Q: What does HSE06-D3(BJ)//r2SCAN+rVV10 give for the reaction Ge2H6(g) → Ge2H5* + H* (dissociative adsorption) at two neighbouring rebonded atoms at a step's foot (bare Si and bare Si) on adsorbate-free Si(001)-2×1 with SB steps in the rebonded configuration (4.73 nm² cell) (remark: not checked against measurements; other bonds change too; the steps were kept buckled, though a level form with spins is lower in some methods)?
A: The adsorption energy before reaction (negative if bound) is -1.04 eV.

Task: estimate the HSE06-D3(BJ)//r2SCAN+rVV10 result for the etch step (*O)3SiF + ClF3(g) → (*O)2SiF2 + *OClF2 (ClF3 breaking the Si-O back bond) on SiO2 (amorphous, OH surface density 4.1/nm²) (at the Si that starts bonded to F at 1.59, O at 1.60, O at 1.61 and O at 1.63 Å, whose 1.63 Å bond breaks, 1.45 nm² cell) (remark: not checked against measurements; one patch of a glass that a learned potential made; one site of one small amorphous model; the reference surface relaxed to a lower form; the surface is metastable, as it has a lower form).
Answer: adsorption energy before reaction (negative if bound) -0.57 eV and reaction energy (from the separated reactants to the product) -1.20 eV

Task: estimate the HSE06-D3(BJ)//r2SCAN+rVV10 result for the reaction GeCl2(g) + H* → GeHCl2* (insertion in a surface bond) at a surface Ge atom next to Ge on H-terminated Si(001)-(2×1) (2.36 nm² cell) (remark: not checked against measurements).
Answer: adsorption energy before reaction (negative if bound) -0.77 eV and reaction energy (from the separated reactants to the product) -1.29 eV

Task: estimate the RPBE//r2SCAN+rVV10 result for the etch step CCl4(g) → CCl3 (near the surface, with no covalent bond to it) + Cl (on 1 Si), where the CCl3 is held as a cation (CCl4 breaking its C-Cl bond) on bare β-Si3N4(0001) (1.50 nm² cell) (remark: not checked against measurements; the surface is metastable, as it has a lower form).
Answer: adsorption energy before reaction (negative if bound) 0.01 eV and reaction energy (from the separated reactants to the product) -0.20 eV